DFT-PBE gives monoclinic lanthanum cobalt manganite a formation energy of -2.45 eV/atom.

rev-vdW-DF2 predicts that Hg3Te2I2 (space group R32) has a net magnetic moment of 0.00 μB/atom.

DFT-r2SCAN predicts that beta-RhLiO₂ has a Bader charge of O of -1.11 e.

r2SCAN+rVV10 gives scheelite-type strontium molybdate a shear modulus of 37 GPa and a Young's modulus of 96 GPa. Experimentally, it has a shear modulus of 33 GPa and a Young's modulus of 87 GPa.